Simulation summary

crystal; case; method; remark; result
amorphous GaZnO_x (Ga/Zn = 5/1); O atom (bonded to 3 Ga at 1.84 to 1.96 Å) (the higher in coupling of 2 such), quenched sample no. 2, free of defects; r2SCAN; "such values missed their lab check; a learned potential made the glass"; "C_Q(¹⁷O) 5.21 MHz; ηQ 0.25"
Ge(100)-(2×1):H with one H bonded to each Ge of every dimer; "band of the torsion of CH3 bonded to N (mixed with the skeletal bend at Hf bonded to Ge and three N; 3 modes per cell) at the reacting site after the step Ge-H* + Hf(NMe2)4 → Ge-Hf(NMe2)3* + HNMe2, simulation cell of 1.3 nm²"; rev-vdW-DF2; the product may have lower forms; intensity-weighted mean harmonic frequency 303 cm-1
the aqueous cleavage of the Si-N bond of Si(OH)3-NHSiH3 (a cluster model of silicon nitride) by water (helped by ethylenediamine); 3 further explicit waters, etchant at 1 mol/L, associative path; PBE0-D3(BJ)/SMD//B3LYP-D4; "this method missed its lab check; ωB97M-V's Si-N barriers are far below those from measured etch rates"; "Gibbs free energy barrier at 25 °C (largest rise from the reactants or any preceding minimum) 63.1 kJ mol⁻¹; lg(k/s⁻¹) per bond from Eyring theory at 25 °C and c(etchant) = 1 mol/L 1.7"
aqueous conversion of [Zn(H3SiO4)(OH)(H2O)4] (octahedral, singlet, ligand bound by 1 O, protonated at O ×3) to [Zn(H3SiO4)(OH)(H2O)3] (trigonal bipyramidal, singlet, ligand bound by 1 O, protonated at O ×3); "balanced by liquid water; ligand, in any protonation state: silicate"; r2SCAN-D4/SMD//B3LYP-D4 with no outer waters; not checked against measurements; standard-state Gibbs free energy change (25 °C) 3.3 kJ mol⁻¹
MoH2Cp2 adsorbed on Mo(111); -; optB88-vdW//rev-vdW-DF2; "the same calculation in rev-vdW-DF2 missed its lab check; some starts fell apart, so it may be short-lived"; "adsorption energy ΔE_ads (exothermic negative) -3.55 eV; formation energy with Mo(s), CH4(g) and H2(g) as reference states 8.23 eV"
AlN:Lu (16.7 cat%), layered hexagonal structure with the layers fixed flat; film constrained in plane to the (0001) net of the wurtzite phase, equibiaxial strain +1%, alloy modeled by one Al40Lu8N48 SQS; r2SCAN; not checked against measurements; "unit-cell edge length a 3.243 Å; lattice parameter c 4.525 Å"
[NbF4(OH)(H2O)] in aqueous solution; singlet with a distorted octahedral ligand arrangement; ωB97M-V/SMD//B3LYP-D4 with no outer waters; -; "IAO net charge q(Nb) 2.10 e; mean IAO charge of the coordinated fluorine atoms -0.52 e; OH ligand charge (IAO) -0.19 e; OH2 ligand group charge from intrinsic atomic orbital analysis 0.19 e; IAO partial charge of the most positively charged hydrogen atom 0.455 e"
gaseous Si(NEt2)(OMe)2⁻; singlet, anion of: (diethylamido)dimethoxosilicon; ωB97X-D3(BJ); -; "Hirshfeld partial charge on silicon 0.02 e; stockholder (Hirshfeld) charge of the diethylamido ligand -0.37 e; minimum q_Hirshfeld among the OMe ligands -0.33 e; max q_Hirshfeld(OMe ligand) -0.32 e"